Computed values

Within PBE+D3(BJ), PtZrSe2Te2 (space group Pm, #6) is found to have a lattice parameter along the a axis of 5.875 Å, a cell parameter along the b axis of 3.849 Å, a cell parameter along the c axis of 6.387 Å, a ρ_calc of 8.044 g cm⁻³, an average nearest-neighbor distance of 2.617 Å and a conventional-cell β of 91.54 degrees. Al-site Si (Si_Al) (site 2 of 2) in Al2InN3 (space group Cmc21, #36) (site fraction 1/8) was studied in DFT (LDA), where its lattice parameter along the a axis equals 3.175 Å, its cell parameter along the b axis equals 16.84 Å, its cell parameter along the c axis equals 5.241 Å, its average distance from the dopant site to its 4 nearest neighbors equals 1.794 Å and its relative change in volume per atom equals -0.185 %.